PBE0@PBE gives a sheet of SnSSe (P6<sub>3</sub>mc, #186) (2 monolayers) (remark: doubtful) an EA of 5.14 eV. DFT (LDA) predicts that a (100)-oriented surface of KTlS (P2<sub>1</sub>/m, #11) (5.6 Å thick film) has an EA of 2.25 eV. HSEsol predicts that a (100)-oriented surface of bismuth(III) phosphate (Cmcm, #63) (10.5 Å thick film) has an EA of 3.72 eV. SCAN+rVV10 gives a (001) film of dilead trioxide (about 9 Å thick, with tin in place of the outermost lead) an EA of 4.74 eV. vdW-DF2 predicts that a (001)-oriented surface of strontium metavanadate (C2/c, #15) (5.6 Å thick film) has an EA of 5.77 eV. vdW-DF2 gives a (001)-oriented surface of lakargiite (calcium zirconium oxide) (11.1 Å thick film) an EA of 2.15 eV. DFT-PBEsol gives a (001)-oriented surface of Pb<sub>4</sub>Se<sub>3</sub>Te (P2<sub>1</sub>/m, #11) (10.1 Å thick film) an EA of 3.88 eV. DFT-r2SCAN predicts that a (001)-oriented surface of LuInO<sub>3</sub> (Pnma, #62) (10.8 Å thick film) has an EA of 3.87 eV. vdW-DF-C09 predicts that the (11-20) surface of SrAg2Te2 (P-3m1) (9.3 Å film) has an EA of 3.05 eV. DFT-r2SCAN gives a (11-20)-oriented surface of KBiSSe (R3m, #160) (6.2 Å thick film) an EA of 3.29 eV. HISS predicts that a (001)-oriented surface of orthorhombic calcium metaplumbate (8.5 Å thick film) has an EA of 5.12 eV. HISS gives the (110) surface of InGa2As3 (C2221) (5.5 Å film) an EA of 3.31 eV. HISS+SOC predicts that the (010) surface of In2Ga3P2Sb3 (Cm) (8.5 Å film) has an EA of 3.74 eV. DFT-r2SCAN predicts that a (010) film of MgHgS<sub>2</sub> (roughly 9 angstroms thick, using the ordered phase's crystallographic axes, outermost mercury atoms replaced by lead) has an EA of 4.52 eV. DFT-r2SCAN gives a sheet of LaFI<sub>2</sub> an EA of 3.70 eV. PBEsol+D3(BJ) predicts that a sheet of TeSe<sub>2</sub> (R-3m, #166) (3 monolayers) has an EA of 5.37 eV.